DFT results

Crystal, Symmetry, Theory, First-shell ⟨d⟩ at the Rb site [Å]
Rb3GaP2, C2/c, DFT-PBE, 3.505
Rb6ClBr5, C2/m, DFT-r2SCAN, 3.736